DFT results

At the r2SCAN ΔSCF level, a Ta atom (bonded to 5 N at 2.17 to 2.50 Å and 1 O at 2.27 Å; in the electrode's outer plane) in a stack of monoclinic HfO2(001) between TaN(001) electrodes (remark: atoms' shifts narrowly missed their lab check; one small model of the interface; the stack has a lower, rebuilt form) shows a ΔEB(Ta 4f) relative to TaF₅ vapor (solid referred to the Fermi level, vapor to the vacuum level) of -11.84 eV and a shift in Ta 4f binding energy from its average over the electrode's interior tantalum atoms of 0.11 eV.
At the LAK ΔSCF on r2SCAN geometries level, the mean line of the regular Ta atoms inside the electrode in a stack of TaN(001)/a-Al₂O₃/TaN(001) stack with 4.8 extra O atoms per nm² (remark: one small model of the interface; the stack has a lower, rebuilt form) shows a ΔEB(Ta 4f) relative to TaF₅ vapor (solid referred to the Fermi level, vapor to the vacuum level) of -11.65 eV.